Formula  Case  Theory  Remark  Result
O-site F dopant in amorphous InGaZnO (In/Ga/Zn = 2/1/2)  fourfold-coordinated O site, originally 1.88 Å from Zn, 2.07 Å from Ga, 2.16 and 2.34 Å from two In  HSE06  a learned potential made the glass; not checked against measurements; one site in one model  incorporation energy of ½F2 into the O vacancy (initial charge 0, final charge +1, Fermi energy at the CBM, negative if exothermic) -4.72 eV; incorporation energy of ½F2 into the O vacancy (initial charge +2, final charge +1, Fermi energy at the CBM, negative if exothermic) -4.05 eV
substitutional Cl on the O site in amorphous In-Ga-O (In:Ga = 1:1)  O site with d(O–Ga) = 1.83 Å and d(O–In) = 2.09, 2.10 Å in the defect-free cell  r²SCAN  a learned potential made the glass; not checked against measurements; one site in one model  incorporation energy of ½Cl2 into the O vacancy (initial charge 0, final charge +1, Fermi energy at the CBM, negative if exothermic) -2.16 eV; incorporation energy of ½Cl2 into the O vacancy (initial charge +2, final charge +1, Fermi energy at the CBM, negative if exothermic) -1.14 eV